Calculated properties

At the r2SCAN+rVV10 level, amorphous In70Ge24Zr6 oxide (remark: a learned potential made the glass; this method failed its lab check; its conductivities tend to be low) shows a Allen-Feldman thermal conductivity at 300 K of 0.737 W/(m K) and a thermal diffusivity at 300 K of 0.303 mm²/s.

According to r2SCAN+rVV10, amorphous GeAsTe (atomic ratio Ge:As:Te = 27:43:30) (remark: a learned potential made the glass; this method failed its lab check; its conductivities tend to be low) has a Allen-Feldman thermal conductivity at 300 K of 0.157 W/(m K) and a thermal diffusivity at 300 K of 0.114 mm²/s.

According to r2SCAN+rVV10, amorphous Hf$_{21.5}$Ta$_{10.1}$O$_{68.4}$ (remark: a learned potential made the glass; this method failed its lab check; its conductivities tend to be low) has a Allen-Feldman thermal conductivity at 300 K of 0.804 W/(m K) and a thermal diffusivity at 300 K of 0.321 mm²/s.

At the r2SCAN+rVV10 level, amorphous GeTeSe (atomic ratio Ge:Te:Se = 27:38:35) (remark: a learned potential made the glass; this method failed its lab check; its conductivities tend to be low) shows a Allen-Feldman thermal conductivity at 300 K of 0.127 W/(m K) and a thermal diffusivity at 300 K of 0.104 mm²/s.

According to r2SCAN+rVV10, amorphous Si$_{33.6}$Al$_{5.9}$O$_{29}$N$_{31.4}$ (remark: a learned potential made the glass; this method failed its lab check; its conductivities tend to be low) has a Allen-Feldman thermal conductivity at 300 K of 1.25 W/(m K) and a thermal diffusivity at 300 K of 0.611 mm²/s.

According to r2SCAN+rVV10, amorphous Ti$_{28}$Pb$_{2.7}$W$_{2.7}$O$_{66.7}$ (remark: a learned potential made the glass; this method failed its lab check; its conductivities tend to be low) has a Allen-Feldman thermal conductivity at 300 K of 0.983 W/(m K) and a thermal diffusivity at 300 K of 0.388 mm²/s.

According to r2SCAN+rVV10, amorphous BN (atomic ratio B:N = 59:41, 3.486 g/cm3) (remark: a learned potential made the glass; the glass is under strong stress; this method failed its lab check; its conductivities tend to be low) has a Allen-Feldman thermal conductivity at 300 K of 2.51 W/(m K) and a thermal diffusivity at 300 K of 1.00 mm²/s.

According to r2SCAN+rVV10, amorphous Sn$_{23}$In$_{9.2}$Al$_{3.2}$O$_{64.6}$ (remark: a learned potential made the glass; this method failed its lab check; its conductivities tend to be low) has a Allen-Feldman thermal conductivity at 300 K of 0.784 W/(m K) and a thermal diffusivity at 300 K of 0.320 mm²/s.

According to r2SCAN+rVV10, amorphous GeSe (atomic ratio Ge:Se = 35:65) (remark: a learned potential made the glass; this method failed its lab check; its conductivities tend to be low) has a Allen-Feldman thermal conductivity at 300 K of 0.157 W/(m K) and a thermal diffusivity at 300 K of 0.122 mm²/s.

At the r2SCAN+rVV10 level, amorphous GaGeAsSe (atomic ratio Ga:Ge:As:Se = 12:46:11:31) (remark: a learned potential made the glass; this method failed its lab check; its conductivities tend to be low) shows a Allen-Feldman thermal conductivity at 300 K of 0.257 W/(m K) and a thermal diffusivity at 300 K of 0.162 mm²/s.

According to r2SCAN+rVV10, amorphous Si84Zr16 oxynitride with 79% N (remark: a learned potential made the glass; this method failed its lab check; its conductivities tend to be low) has a Allen-Feldman thermal conductivity at 300 K of 1.08 W/(m K) and a thermal diffusivity at 300 K of 0.528 mm²/s.

At the r2SCAN+rVV10 level, amorphous SiC:H (12 at.% Si, 55 at.% C and 33 at.% H, 2.372 g/cm3) (remark: a learned potential made the glass; the glass is under strong stress; this method failed its lab check; its conductivities tend to be low) shows a Allen-Feldman thermal conductivity at 300 K of 1.09 W/(m K) and a thermal diffusivity at 300 K of 0.536 mm²/s.

According to r2SCAN+rVV10, amorphous C57H43 at 2.481 g/cm³ (remark: a learned potential made the glass; the glass is under strong stress; this method failed its lab check; its conductivities tend to be low) has a Allen-Feldman thermal conductivity at 300 K of 1.57 W/(m K) and a thermal diffusivity at 300 K of 0.797 mm²/s.

According to r2SCAN+rVV10, amorphous Hf$_{20.2}$Zr$_{9.9}$Al$_{4.9}$Ba$_{3}$O$_{44.6}$N$_{17.3}$ (remark: a learned potential made the glass; this method failed its lab check; its conductivities tend to be low) has a Allen-Feldman thermal conductivity at 300 K of 0.762 W/(m K) and a thermal diffusivity at 300 K of 0.327 mm²/s.

At the r2SCAN+rVV10 level, amorphous In$_{14.5}$Sn$_{14.1}$Zn$_{10.6}$O$_{60.7}$ (remark: a learned potential made the glass; this method failed its lab check; its conductivities tend to be low) shows a Allen-Feldman thermal conductivity at 300 K of 0.814 W/(m K) and a thermal diffusivity at 300 K of 0.319 mm²/s.

According to r2SCAN+rVV10, amorphous Zn$_{28.3}$In$_{11}$Ga$_{6.4}$O$_{54.3}$ (remark: a learned potential made the glass; this method failed its lab check; its conductivities tend to be low) has a Allen-Feldman thermal conductivity at 300 K of 0.779 W/(m K) and a thermal diffusivity at 300 K of 0.292 mm²/s.

At the r2SCAN+rVV10 level, amorphous Ti$_{17.5}$Al$_{10.5}$Hf$_{7}$O$_{64.9}$ (remark: a learned potential made the glass; this method failed its lab check; its conductivities tend to be low) shows a Allen-Feldman thermal conductivity at 300 K of 1.10 W/(m K) and a thermal diffusivity at 300 K of 0.420 mm²/s.

At the r2SCAN+rVV10 level, amorphous Si29Se40Te31 (remark: a learned potential made the glass; this method failed its lab check; its conductivities tend to be low) shows a Allen-Feldman thermal conductivity at 300 K of 0.122 W/(m K) and a thermal diffusivity at 300 K of 0.112 mm²/s.

At the r2SCAN+rVV10 level, amorphous Hf60Ba35Sc5 oxide (remark: a learned potential made the glass; this method failed its lab check; its conductivities tend to be low) shows a Allen-Feldman thermal conductivity at 300 K of 0.602 W/(m K) and a thermal diffusivity at 300 K of 0.285 mm²/s.

According to r2SCAN+rVV10, amorphous Hf$_{24.6}$Ga$_{10.5}$O$_{64.9}$ (remark: a learned potential made the glass; this method failed its lab check; its conductivities tend to be low) has a Allen-Feldman thermal conductivity at 300 K of 0.801 W/(m K) and a thermal diffusivity at 300 K of 0.315 mm²/s.

According to r2SCAN+rVV10, amorphous Si$_{31.6}$Zr$_{3.9}$O$_{51.6}$N$_{12.9}$ (remark: a learned potential made the glass; this method failed its lab check; its conductivities tend to be low) has a Allen-Feldman thermal conductivity at 300 K of 0.888 W/(m K) and a thermal diffusivity at 300 K of 0.478 mm²/s.

At the r2SCAN+rVV10 level, amorphous SiBC:H (10 at.% Si, 42 at.% B, 41 at.% C and 7 at.% H, 2.721 g/cm3) (remark: a learned potential made the glass; the glass is under strong stress; this method failed its lab check; its conductivities tend to be low) shows a Allen-Feldman thermal conductivity at 300 K of 1.65 W/(m K) and a thermal diffusivity at 300 K of 0.689 mm²/s.

At the r2SCAN+rVV10 level, amorphous Sn$_{25.8}$Zr$_{3.8}$In$_{3.1}$Zn$_{1.7}$O$_{65.6}$ (remark: a learned potential made the glass; this method failed its lab check; its conductivities tend to be low) shows a Allen-Feldman thermal conductivity at 300 K of 0.833 W/(m K) and a thermal diffusivity at 300 K of 0.340 mm²/s.

According to r2SCAN+rVV10, amorphous Hf$_{34.8}$La$_{2.6}$O$_{40.7}$N$_{21.9}$ (remark: a learned potential made the glass; this method failed its lab check; its conductivities tend to be low) has a Allen-Feldman thermal conductivity at 300 K of 0.814 W/(m K) and a thermal diffusivity at 300 K of 0.333 mm²/s.